With detailed balance with unit sticking on r²SCAN+rVV10//rev-vdW-DF2, we obtain for SiCl₂I₂(ads) on CoSi₂(110) with Co/Si termination (remark: the same calculation in rev-vdW-DF2 missed its lab check on binding energies) a log10 of the desorption rate constant in s⁻¹ (200 °C) of 6.6, a log10 of the desorption rate constant in s⁻¹ (300 °C) of 8.3 and a log10 of the desorption rate constant in s⁻¹ (400 °C) of 9.6.

With TASK, we obtain for interstitial H near the interface of non-crystalline SiO₂ on β-Ga₂O₃(010) (1.6 Å from interface 2 in a-SiO₂, bonded to 1 O for q = +1 and to 1 Ga for q = -1) (remark: one site in one model; the H stays a proton, with its electrons on the stack's own atoms; its depth differs with its charge; the same calculation in HSE06 missed its lab check) an effective correlation energy U (charge 0) of -1.12 eV.

With transition-state theory on rev-vdW-DF2 on r²SCAN+rVV10 geometries, we obtain for one Xe atom in SiBCN (amorphous, 8 at% H, model formula Si₂₈B₂₄N₅₄C₈H₁₀) (remark: not checked against measurements; the glass is a bond-switching model; uncertain by an order of magnitude or more; a real film may be far more permeable; in some cells what the saddle joins is unconfirmed, or a structure isn't fully relaxed, or the barrier is only a lower bound for its path, or one of the path's saddles is unconfirmed, so the barrier may be too low) a log10 of the permeability in mol/(m s Pa) (dilute gas, 25 °C, median over 5 cells) of -71.3, a log10 of the permeability in mol/(m s Pa) (dilute gas, 200 °C, median over 5 cells) of -50.3 and a log10 of the permeability in mol/(m s Pa) (dilute gas, 400 °C, median over 5 cells) of -39.7.

Calculations on Nb substituting for one Co atom at a depth of 2.1 Å in Al/Co-terminated CoAl(110) with BEEF-vdW on rescaled rev-vdW-DF2 geometries (remark: the same calculation in rev-vdW-DF2 missed its lab check on pure metals; run without spin, though it may be magnetic) yield a substitution energy (Nb taken from solid Nb, Co returned to ferromagnetic solid Co) of 1.36 eV and a segregation energy (from the like site 4.1 Å deep, negative if this site is favored) of -1.33 eV.